With r²SCAN+rVV10, we obtain for diethyl sulfide adsorbed on a-Si$_{3}$N$_{4}$ surface bearing 4.3 NH$_{2}$ groups and 4.3 NH groups per nm² (1.16 nm² supercell) (remark: one patch of a glass that a learned potential made; the slab has a lower form) a d$_{min}$(S_molecule–H_surface) of 2.45 Å and a Q$_{Bader}$(adsorbate) of 0.01 e.

Calculations on butanethiol adsorbed on methylated a-SiO$_{2}$ slab modeling SiOCH, bearing 2.8 Si-CH$_{3}$ groups and 1.4 OH groups per nm² (1.45 nm² supercell) with r²SCAN+rVV10 (remark: one patch of a glass that a learned potential made; the slab may have a lower form) yield a d$_{min}$(S_molecule–H_surface) of 2.22 Å, a d$_{min}$(H_molecule–O_surface) of 2.27 Å and a Q$_{Bader}$(adsorbate) of 0.06 e.